{"formula": "Sn2SeO3", "sg": "R-3m, rhombohedral", "xc": "PBEsol", "remark": "doubtful", "hole effective mass mh* harmonically averaged over directions [mₑ]": 1.288}